| Crystal | Space group | Method | Volume-specific absorption cross-section σ_abs/V of a small sphere in H₂O (400–700 nm) [μm²/μm³] | Volume-specific absorption cross-section σ_abs/V of a small sphere in H₂O (700–1350 nm) [μm²/μm³] |
|---|---|---|---|---|
| Sc3AuSi3 | C2/m | DFT (r2SCAN) | 14 | 6.8 |